DFT results

* hydroxylated monoclinic HfO2(-111), with 2.3 terminal OH and 2.3 bridging OH per nm², band of the symmetric C-H stretch of CH3 bonded to Si (3 modes per cell) at the reacting site after the step O-H* + SiMe3(NMe2) → O-SiMe3* + HNMe2, 1.3 nm² cell: PBEsol (remark: the product may have lower forms) average length of the bonds undergoing the stretching vibration 1.105 Å
* gaseous BaCl2, name: barium dichloride: ωB97M-V//ωB97X-D3(BJ) Ba 6s AO contribution to the excess-electron MO (optimized anion) 67 %, proportion of the additional electron's orbital in the relaxed negative ion not described by the free atoms' occupied shells 30 %, RMS radius of the excess-electron orbital in the relaxed anion 3.3 Å